fcc Al(111)/X1-La2SiO5(100) by r2SCAN+rVV10 (remark: this method failed a lab check: work of separation) -> ideal work of separation (W_sep) 1.03 J/m2
tetragonal ZrO2(100)/cubic GaN(110) by r2SCAN+rVV10 -> ideal work of separation (W_sep) 1.79 J/m2, shortest nearest-neighbor distance across the interface 1.88 Å, interface dipole barrier -1.06 eV
cubic LaAlO3(110)/tetragonal CdZnTe2(100) [zincblende (110)] by r2SCAN+rVV10 -> ideal work of separation (W_sep) 0.41 J/m2, shortest nearest-neighbor distance across the interface 2.24 Å, interface dipole barrier -0.66 eV
orthorhombic SiS2(100)/orthorhombic CaSc2O4(100) by r2SCAN+rVV10 -> ideal work of separation (W_sep) 0.20 J/m2, shortest nearest-neighbor distance across the interface 2.85 Å, interface dipole barrier 0.01 eV
ZrSi2-type HfGe2(010)/cubic GaSb(100) by r2SCAN+rVV10 (remark: this method failed a lab check: work of separation) -> ideal work of separation (W_sep) 1.57 J/m2
Cmcm ZrSi2(001) on P63mc CdS(10-10) by r2SCAN+rVV10 (remark: this method failed a lab check: work of separation) -> ideal work of separation (W_sep) 0.97 J/m2
cubic CuBr(110)/tetragonal InGaAs2(112) [zincblende (110)] by r2SCAN+rVV10 -> ideal work of adhesion 0.83 J/m2, distance between the closest film and substrate atoms 2.30 Å, interface dipole potential step 0.10 eV
P42/mnm CoF2(100) on Pm-3m SrTiO3(110) by r2SCAN+rVV10 -> ideal work of separation (W_sep) 1.88 J/m2, shortest nearest-neighbor distance across the interface 1.94 Å, interface dipole barrier 1.17 eV